compound  symmetry  system  theory  remark  defect formation energy [eV]
SrCu2Sb2  P4/nmm, tetragonal  neutral vacant Sb site (4-fold site), vs. pure elements, 30 atoms/cell  PET-OMat-S (machine-learned potential)  -  0.48
PdPtGe  P1, triclinic  neutral antisite Pt on the Pd sublattice (site 1 of 3), vs. pure elements, 27 atoms/cell  DFT-PBEsol  -  0.38
Ca2Pt3O8  R-3m, rhombohedral  neutral vacant Ca site, vs. pure elements, 26 atoms/cell  DFT-PBE  -  7.57
HfTa2Si6  C222  neutral Ta-on-Hf antisite, 36-atom cell, from the pure elements  DFT-r2SCAN  -  0.16
MoReS2Te2  Imm2, orthorhombic  neutral vacant Te site (next to 2 Mo and 1 Re), vs. pure elements, 24 atoms/cell  PET-MAD-S 1.6 (machine-learned potential)  -  2.01
fcc metallic rhodium  -  neutral Rh self-interstitial, vs. pure elements, 27 atoms/cell  MACE-MPA-0 (machine-learned potential)  -  7.64
Sc3AlN4  Pmmm  neutral Sc-on-Al antisite, under +0.75% of biaxial strain in the (100) plane ({110} on the underlying cubic axes), 32-atom cell, from the pure elements  PET-OMat-S (machine-learned potential)  -  -1.84
Ge7C  C2/m, monoclinic  neutral C self-interstitial, 32-atom supercell, C-rich conditions  DFT-PBE  doubtful: it includes the strain energy of another functional's geometry  2.94
Hf3SSe2Te3  P3m1, trigonal  neutral antisite Se on the S sublattice, vs. pure elements, 36 atoms/cell  SevenNet-l3i5 (machine-learned potential)  doubtful: it includes the strain energy of another functional's geometry  0.38
Sn2GeSiO8  C2, monoclinic  neutral interstitial Li, vs. pure elements, 24 atoms/cell  DFT-PBEsol  -  -2.16
B2 SiRu  -  neutral vacant Ru site, 32-atom supercell, Ru-rich conditions  SevenNet-l3i5 (machine-learned potential)  -  1.62
SnGeSi2O8  Cmm2, orthorhombic  neutral antisite Ge on the Si sublattice (site 1 of 2), vs. pure elements, 24 atoms/cell  DFT (LDA)  doubtful: it includes the strain energy of another functional's geometry  3.38